r2SCAN+rVV10 predicts that a bilayer of α-In2Se3-type In2S3 (fourfold side down) on α-In2Se3-type In2S3 (fourfold side up) with its upper layer shifted 5/12 of the cell's long diagonal from AcBbA AbBcA stacking (at +4% biaxial strain, sites lettered from the bottom, anions in capitals, AcBbA BcCaB is at 1/3) (remark: not checked against measurements) has an energy relative to AcBbA BcCaB stacking of 14.57 meV per unit cell, an interlayer spacing between the facing atomic planes of 3.000 Å and an electrostatic potential step (vacuum above minus below) of 50.0 mV.